Crystal	Space group	Case	Functional	Result
trigonal VAlLiF6	P-31c, no. 163	double counting: following, kelvin: 600	PBEsol+DMFT at 600 K, paramagnetic	DMFT long-time local moment along one axis in the paramagnetic state, maximum over sites 3.0 μB; largest instantaneous local magnetic moment along one axis from DMFT 3.01 μB
hexagonal CuO	P6222, no. 180	double counting: following, kelvin: 600	PBEsol+DMFT at 600 K, paramagnetic	DMFT long-time local moment along one axis in the paramagnetic state, maximum over sites 0.8 μB; largest instantaneous local magnetic moment along one axis from DMFT 0.94 μB
monoclinic CrPdCl6	C2/m, no. 12	-	PBEsol+DMFT at 600 K, paramagnetic	DMFT long-time local moment along one axis in the paramagnetic state, maximum over sites 3.1 μB; DMFT band gap in the paramagnetic phase 0.5 eV
Na2CoO3	Cmc21	double counting: fixed, kelvin: 600	PBEsol+DMFT at 600 K with a fixed double counting, paramagnetic	DMFT long-time local moment along one axis in the paramagnetic state, maximum over sites 1.6 μB; largest instantaneous local magnetic moment along one axis from DMFT 2.15 μB
Sr4Fe4O11	P4/mmm	double counting: following, kelvin: 600	PBEsol+DMFT at 600 K, paramagnetic	DMFT long-time local moment along one axis in the paramagnetic state, maximum over sites 4.5 μB; largest instantaneous local magnetic moment along one axis from DMFT 4.53 μB
Cu2OCl2	Fddd	double counting: following, kelvin: 600	PBEsol+DMFT at 600 K, paramagnetic	DMFT long-time local moment along one axis in the paramagnetic state, maximum over sites 0.8 μB; largest instantaneous local magnetic moment along one axis from DMFT 0.91 μB
cubic NiLi6Cl8	Fm-3m, no. 225	double counting: fixed, kelvin: 600	PBEsol+DMFT at 600 K with a fixed double counting, paramagnetic	DMFT long-time local moment along one axis in the paramagnetic state, maximum over sites 1.7 μB; largest instantaneous local magnetic moment along one axis from DMFT 1.73 μB
tetragonal TiCuSr2O5	P4/mmm, no. 123	double counting: following, kelvin: 600	PBEsol+DMFT at 600 K, paramagnetic	DMFT long-time local moment along one axis in the paramagnetic state, maximum over sites 0.8 μB; largest instantaneous local magnetic moment along one axis from DMFT 0.93 μB
CaCu3O4	Pm-3n	double counting: following, kelvin: 600	PBEsol+DMFT at 600 K, paramagnetic	DMFT long-time local moment along one axis in the paramagnetic state, maximum over sites 0.8 μB; largest instantaneous local magnetic moment along one axis from DMFT 0.93 μB
alpha-NiS	P63/mmc	double counting: fixed, kelvin: 600	PBEsol+DMFT at 600 K with a fixed double counting, paramagnetic	DMFT long-time local moment along one axis in the paramagnetic state, maximum over sites 0.2 μB; largest instantaneous local magnetic moment along one axis from DMFT 1.11 μB
monoclinic CoLi2O3	C2/m, no. 12	double counting: fixed, kelvin: 600	PBEsol+DMFT at 600 K with a fixed double counting, paramagnetic	DMFT long-time local moment along one axis in the paramagnetic state, maximum over sites 0.9 μB; largest instantaneous local magnetic moment along one axis from DMFT 1.55 μB
orthorhombic Fe3CaO5	Cmcm, no. 63	double counting: fixed, kelvin: 600	PBEsol+DMFT at 600 K with a fixed double counting, paramagnetic	DMFT long-time local moment along one axis in the paramagnetic state, maximum over sites 4.1 μB; largest instantaneous local magnetic moment along one axis from DMFT 4.18 μB
monoclinic Pd2CuF6	P21/c, no. 14	double counting: following, kelvin: 600	PBEsol+DMFT at 600 K, paramagnetic	DMFT long-time local moment along one axis in the paramagnetic state, maximum over sites 1.9 μB; largest instantaneous local magnetic moment along one axis from DMFT 1.89 μB
NaFeS2	I-42d	double counting: fixed, kelvin: 600	PBEsol+DMFT at 600 K with a fixed double counting, paramagnetic	DMFT long-time local moment along one axis in the paramagnetic state, maximum over sites 2.8 μB; largest instantaneous local magnetic moment along one axis from DMFT 3.01 μB
Fe2TiO5	Cmcm	double counting: following, kelvin: 600	PBEsol+DMFT at 600 K, paramagnetic	DMFT long-time local moment along one axis in the paramagnetic state, maximum over sites 4.7 μB; largest instantaneous local magnetic moment along one axis from DMFT 4.73 μB
monoclinic TcCoLi2O4	C2, no. 5	double counting: following, kelvin: 600	PBEsol+DMFT at 600 K, paramagnetic	DMFT long-time local moment along one axis in the paramagnetic state, maximum over sites 2.8 μB; largest instantaneous local magnetic moment along one axis from DMFT 2.87 μB
hexagonal MnCsCl3	P63/mmc, no. 194	double counting: following, kelvin: 600	PBEsol+DMFT at 600 K, paramagnetic	DMFT long-time local moment along one axis in the paramagnetic state, maximum over sites 4.8 μB
orthorhombic Fe3O4	Imma, no. 74	double counting: fixed, kelvin: 600	PBEsol+DMFT at 600 K with a fixed double counting, paramagnetic	DMFT long-time local moment along one axis in the paramagnetic state, maximum over sites 4.0 μB; largest instantaneous local magnetic moment along one axis from DMFT 4.09 μB
monoclinic VPt3O8	P2/m, no. 10	double counting: following, kelvin: 600	PBEsol+DMFT at 600 K, paramagnetic	DMFT long-time local moment along one axis in the paramagnetic state, maximum over sites 1.0 μB; largest instantaneous local magnetic moment along one axis from DMFT 1.60 μB
orthorhombic CoBaF4	Cmc21, no. 36	double counting: following, kelvin: 600	PBEsol+DMFT at 600 K, paramagnetic	DMFT long-time local moment along one axis in the paramagnetic state, maximum over sites 2.9 μB; largest instantaneous local magnetic moment along one axis from DMFT 2.94 μB
tolbachite (CuCl2)	C2/m, no. 12	double counting: fixed, kelvin: 600	PBEsol+DMFT at 600 K with a fixed double counting, paramagnetic	DMFT long-time local moment along one axis in the paramagnetic state, maximum over sites 0.5 μB; largest instantaneous local magnetic moment along one axis from DMFT 0.74 μB
LiNiO2	P21/c	double counting: following, kelvin: 600	PBEsol+DMFT at 600 K, paramagnetic	DMFT long-time local moment along one axis in the paramagnetic state, maximum over sites 1.0 μB; largest instantaneous local magnetic moment along one axis from DMFT 1.36 μB
Li4NiSbO6	C2	double counting: following, kelvin: 600	PBEsol+DMFT at 600 K, paramagnetic	DMFT long-time local moment along one axis in the paramagnetic state, maximum over sites 1.0 μB; largest instantaneous local magnetic moment along one axis from DMFT 1.34 μB
monoclinic FeBaLiSe3	C2/m, no. 12	double counting: fixed, kelvin: 600	PBEsol+DMFT at 600 K with a fixed double counting, paramagnetic	DMFT long-time local moment along one axis in the paramagnetic state, maximum over sites 2.9 μB; largest instantaneous local magnetic moment along one axis from DMFT 3.06 μB
tetragonal CrRbCl3	I4/mcm, no. 140	double counting: following, kelvin: 600	PBEsol+DMFT at 600 K, paramagnetic	DMFT long-time local moment along one axis in the paramagnetic state, maximum over sites 3.9 μB; largest instantaneous local magnetic moment along one axis from DMFT 3.99 μB
O'3-NiNaO2	C2/m, no. 12	double counting: following, kelvin: 300	PBEsol+DMFT at 300 K, paramagnetic	DMFT long-time local moment along one axis in the paramagnetic state, maximum over sites 1.0 μB; largest instantaneous local magnetic moment along one axis from DMFT 1.34 μB
trigonal Cr2MgKF9	P3m1, no. 156	double counting: following, kelvin: 600	PBEsol+DMFT at 600 K, paramagnetic	DMFT long-time local moment along one axis in the paramagnetic state, maximum over sites 2.9 μB; largest instantaneous local magnetic moment along one axis from DMFT 3.02 μB
tetragonal VCs2Cl6	I4/mmm, no. 139	double counting: following, kelvin: 600	PBEsol+DMFT at 600 K, paramagnetic	DMFT long-time local moment along one axis in the paramagnetic state, maximum over sites 1.1 μB
monoclinic CrSrTeO6	C2, no. 5	double counting: following, kelvin: 600	PBEsol+DMFT at 600 K, paramagnetic	DMFT long-time local moment along one axis in the paramagnetic state, maximum over sites 2.0 μB; largest instantaneous local magnetic moment along one axis from DMFT 2.33 μB
tetragonal MnBeSiO4	I-4, no. 82	double counting: following, kelvin: 600	PBEsol+DMFT at 600 K, paramagnetic	DMFT long-time local moment along one axis in the paramagnetic state, maximum over sites 4.9 μB; largest instantaneous local magnetic moment along one axis from DMFT 4.88 μB
NaFe2F6	P312	double counting: following, kelvin: 600	PBEsol+DMFT at 600 K, paramagnetic	DMFT long-time local moment along one axis in the paramagnetic state, maximum over sites 4.8 μB; largest instantaneous local magnetic moment along one axis from DMFT 4.86 μB